With r2SCAN with HSE06 band edges, we obtain for As substituting for Al in YAl3N4 (yttrium aluminum nitride) in Cm, #8 (alloy with ordered site occupancy, 2a crystallographic site with 4 adjacent nitrogen atoms, 1.96 Å away on average) (remark: such peaks were too low in GaN) an emission maximum assuming radiative electron capture by a center of charge +1 of 1.17 eV. Calculations on a Cl atom (bonded to Al; accepting an H bond from O; one of 3 alike) of intact adsorbed AlCl3 on amorphous SiO2 with 4.1 OH per nm² (coverage 0.69 per nm²) with r2SCAN+rVV10 (remark: one small patch, and a learned potential made the glass; the surface is metastable, as it has a lower form) yield an interatomic distance between bonded Cl and Al atoms of 2.12 Å, a hydrogen-bond distance to the H of the donor O–H group of 2.52 Å and a height above the topmost non-hydrogen atom of the adsorbate-free surface of 2.5 Å. With RPBE, we obtain for the GeH2 adsorption complex on clean Cu(111) (associative (non-dissociative) adsorption at 1.14 nm⁻²) (remark: at best metastable, as a reacted form is lower in r2SCAN+rVV10) a shortest adsorbate–surface Ge–Cu distance of 2.48 Å. With RPBE, we obtain for C54 TiSi2 with Sn substituted on Si sites at the (011) twin boundary (1 solute atom per 1.13 nm², axes chosen with a < b < c) (remark: not checked against measurements) an E_seg at the most stable segregation site, relative to a substitutional site in bulk TiSi2 (negative if bound) of -0.11 eV. With a collision-limit estimate on ωB97M-V//PBE0-D3(BJ) with Lindemann falloff, we obtain for the gas-phase reaction Al(EtCp)Cl2 → AlCl2 + EtCp (remark: not checked against measurements) an upper bound on the rate constant as log10(k/s⁻¹), 300 °C, 100 Pa N2 of -11.5. With HSE06 hybrid DFT, we obtain for an O-vacancy defect with NH added, near the a-HfO2/a-InGa3Zn2O8 heterointerface (within non-crystalline HfO2, 0.2 Å from interface no. 1) (remark: one site in one model; the passivant doesn't stay bonded at the defect) a total spin moment in charge state +3 of 1 μB and a largest Hirshfeld atomic magnetic moment, on N, in charge state +3 of 0.65 μB. Calculations on an O atom (bonded to 1 In, 1 Ga and 2 Zn at 1.90 to 2.33 Å) in reduced-density amorphous InGaZnO4 (ρ = 5.24 g cm⁻³) (quenched structure 2, no defects) with LAK on r2SCAN geometries (remark: such values missed their lab check; a learned potential made the glass) yield a ¹⁷O NMR quadrupolar coupling parameter C_Q of 1.40 MHz. With r2SCAN+rVV10//rev-vdW-DF2, we obtain for the surface reaction IrCl(CO)* → Ir(CO)* + Cl* on the Si-terminated IrSi(011) surface (axes b < a < c) (remark: this method puts whole depositions too far uphill) a reaction energy with each species adsorbed separately of -0.38 eV. Calculations on the vapor-phase elimination of atomic H from MgHCl to give MgCl with ωB97M-V//ωB97X-D3(BJ) (remark: not checked against measurements) yield a bond cleavage energy at 0 K of 3.04 eV. Calculations on gaseous TaEtCl4 (name: tetrachloro(ethyl)tantalum) with B2GP-PLYP-D3(BJ)//ωB97X-D3(BJ) (remark: not checked against measurements) yield a first vertical ionization energy of 10.19 eV, an adiabatic IP of 8.64 eV, a vertical electron affinity of 1.76 eV, an adiabatic electron affinity E_ea of 2.04 eV and a VDE of the anion of 2.30 eV. With PBE0-D3(BJ), we obtain for gaseous Hf(NEt2)4 a dipole moment of the molecule, μ of 0.55 D, an energy of the highest occupied molecular orbital of -5.54 eV, a calculated ΔE_HOMO-LUMO of 5.31 eV, a zero-point vibrational energy (ZPVE) of 1451.7 kJ mol⁻¹, a standard entropy S° at 298 K of 817 J/(mol K) and a harmonic vibrational frequency of the most intense IR band of 3123 cm-1. With r2SCAN+rVV10, we obtain for wurtzite ZnO in which Li replaces 8.33% of the cations and 4.17% of the O sites are left vacant for charge compensation (zero stress, one Zn44Li4O46 special quasirandom structure (SQS), single-domain) (remark: this method missed its lab check) a piezoelectric modulus d33 of 14.1 pm/V, a piezoelectric modulus d31 of -6.8 pm/V, a piezoelectric modulus d15 of -15.2 pm/V and a film piezoelectric modulus d33,f under substrate clamping, along c of 7.06 pm/V. Calculations on the gas-phase dissociative ionization e⁻ + Cp → C5H4 (SMILES [C]1C=CC=C1) + H⁺ + 2 e⁻ (parent molecule: cyclopentadienyl radical) with PBE0-D3(BJ)//ωB97X-D3(BJ) (remark: not checked against measurements) yield a 0 K thermochemical threshold energy of 18.34 eV. With optB88-vdW//rev-vdW-DF2, we obtain for the conversion of surface-bound Sc(C5H5)2Cl and AlI3 into surface-bound Sc(C5H5)2 and AlClI3 on the Al3Sc(111) slab with mixed Al/Sc termination (remark: this method puts whole depositions too far uphill) a reaction energy with each species adsorbed separately of 0.80 eV. Calculations on the As interstitial in w-InN with r2SCAN with HSE06 band edges (remark: a lower state may be missing; a further charge may be stable; this method missed its lab check) yield a highest stable charge state of 3 e and a q_min (lowest stable charge state) of 0.00 e. With rev-vdW-DF2//r2SCAN+rVV10, we obtain for the reaction SiH3Me → SiH2Me* + H* (SiH3Me = methylsilane) on Ge(100)-(2×1) with two H per dimer, one on each dimer atom (1.28 nm² surface unit cell) (remark: not checked against measurements) a reaction energy to the adsorbed products, relative to the separated reactants of -0.13 eV. Calculations on Zr substituting for Ga in wurtzite GaN (defects of charge +1 at 1×10²⁰ cm⁻³, no scattering by free electrons or holes, mean over crystal directions) with r2SCAN + T-matrix and Boltzmann transport (remark: this method missed its lab check on dopants that give free carriers) yield a lattice thermal conductivity κ_L at 300 K in the mass-only approximation for defect scattering of 211 W m⁻¹ K⁻¹. Calculations on bis(ethylcyclopentadienyl)ruthenium adsorbed on a full inhibitor layer of butanethiol (bound by BuSH → C4H9S* + ½ H2; 5.7 per nm²) on clean Ru(0001) (1.57 nm² surface unit cell) with r2SCAN+rVV10 (remark: not checked against measurements) yield a non-dissociative adsorption energy (negative if bound) of -0.57 eV. Calculations on Y-doped wurtzite GaN with Y on 50% of cation sites (zero external stress, random alloy modelled by one Ga24Y24N48 SQS) with HSE06 hybrid DFT (remark: the same calculation in r2SCAN+rVV10 missed its lab check) yield a high-frequency dielectric constant perpendicular to the c axis of 5.60 and an ion-clamped dielectric constant parallel to c of 5.70. Calculations on SiI3/RuSi(110) (CsCl-type, Ru/Si-terminated) with rev-vdW-DF2 yield a q_Bader(ads) of 0.00 e, a ΔΦ upon adsorption (1 adsorbate per 0.97 nm²) of -0.23 eV and a largest harmonic frequency of the adsorbed species of 399 cm-1. With PBE0-D3(BJ)//ωB97X-D3(BJ), we obtain for dissociative electron attachment to gas-phase ZrBr yielding Br⁻ and Zr (remark: not checked against measurements; a ground state's spin is unsure; an atom's spin-orbit lowering may be too small) a 0 K thermochemical threshold energy of 1.12 eV. With ωB97X-D3(BJ), we obtain for gaseous MoHI(CO)5 an electric dipole magnitude of 2.88 D. With harmonic transition-state theory on optB88-vdW//rev-vdW-DF2, we obtain for the reaction H2O* + O* → 2 OH* on Si-terminated PtSi(011) (axes b < a < c) (remark: the same calculation in rev-vdW-DF2 missed its lab check on barriers; the surface itself rearranges) a lg(k_f/s⁻¹) at 200 °C, site-normalised, unit coverages of 12.6, a lg(k_f/s⁻¹) at 300 °C, site-normalised, unit coverages of 12.6 and a lg(k_f/s⁻¹) at 400 °C, site-normalised, unit coverages of 12.6. Calculations on an ordered monolayer of the phosphonic acid C6H7O3P (R-PO(OH)2 → RPO3* + H2, R = phenyl) on bare (100)-oriented TiN surface with optB88-vdW on rev-vdW-DF2 geometries (remark: not checked against measurements; a small difference, which magnifies errors) yield a grafting energy per additional molecule between grafting densities of 3.20 and 3.74 nm⁻² (negative = favourable) of -1.4 eV and a grafting energy per additional molecule between grafting densities of 3.74 and 4.48 nm⁻² (negative = favourable) of -3.3 eV. Calculations on a B atom (in B2H6; bonded to 3 H, and to O of the surface) of reacted B2H6 (rearranged) on hydroxyl-covered monoclinic ZrO2(-111) with a bridging OH density of 4.5 × 10¹⁴ cm⁻² (surface coverage 0.75 nm⁻²) with PBEsol ΔSCF on r2SCAN+rVV10 geometries (remark: not checked against measurements; other products may be lower) yield a B 1s core-level shift (CLS) from the line of B with bonds to 4 H and to B in gas-phase B2H6 of -1.70 eV. With LC-ωPBE-D3(BJ)/SMD//B3LYP-D4, we obtain for Si–O bond cleavage in SiF3-OSiF3 (a cluster model of SiO2) by HF2⁻ in aqueous solution (plus 3 explicit H2O, etchant conc. 1 M, proceeding associatively) (remark: this method missed its lab check; rough, as its top isn't a saddle; a lower path may exist) a maximum Gibbs energy rise from the reactants or any minimum to a later transition state at 25 °C of 60.7 kJ mol⁻¹ and a log10 k (Eyring, per bond, k in s⁻¹, 25 °C, 1 M etchant) of 2.2. With detailed balance with unit sticking on r2SCAN+rVV10//rev-vdW-DF2, we obtain for the ZnCl2/Ni(111) adsorption system (remark: the same calculation in rev-vdW-DF2 missed its lab check on binding energies; some starts fell apart, so it may be short-lived) a log10(k_d/s⁻¹) for desorption at 200 °C of -6.0, a log10(k_d/s⁻¹) for desorption at 300 °C of -2.3 and a log10(k_d/s⁻¹) for desorption at 400 °C of 0.2. Calculations on the vapor-phase elimination of atomic H from CHFCl2 to give CFCl2 with ωB97M-V//ωB97X-D3(BJ) (remark: not checked against measurements) yield a bond cleavage energy at 0 K of 4.13 eV. With optB86b-vdW on r2SCAN geometries, we obtain for Co solute in Rh in Fm-3m, #225 (remark: the same calculation in r2SCAN missed its lab check on differences between solutes) a Q_vac (equilibrium, from the most stable site) of 3.63 eV. With PBEsol on HSE06 geometries, we obtain for a defect pair of the F interstitial and substitutional Pt in diamond cubic Si (charge 0, spin 1/2, about Cs symmetry, nucleus: F with 2 Si at 1.72 to 1.85 Å, part of the defect, 3.04 Å from the atom with the most spin) (remark: not a gapped ground state in this method; sensitive to the k-mesh) an integrated spin magnetization in the atom's Voronoi volume of 0.006 electrons. With scalar-relativistic r2SCAN, we obtain for a pair of neutral Al and Co atoms in vacuum (most stable electronic state found) an energy of the HOMO with the atoms 1 Å apart of -3.43 eV, an energy of the HOMO with the atoms 1.1 Å apart of -3.68 eV, an energy of the HOMO with the atoms 1.2 Å apart of -3.57 eV, an energy of the HOMO with the atoms 1.3 Å apart of -2.98 eV, an energy of the HOMO with the atoms 1.4 Å apart of -4.04 eV and an energy of the HOMO with the atoms 1.5 Å apart of -4.18 eV. With RPBE on r2SCAN+rVV10 geometries, we obtain for lone nickel atom on a free-standing one-layer 1H-WS2 membrane with a top-side S vacancy dimer (remark: the same calculation in r2SCAN+rVV10 missed its lab check) a binding energy at the global-minimum site with respect to the free atom, positive if bound of 3.65 eV, a transition-state energy for penetration relative to the free atom of 0.26 eV, a ΔE_min (ref. adatom on pristine sheet) of -1.27 eV and an energy change from an adatom on the pristine sheet to the transition state for crossing the sheet of 2.63 eV.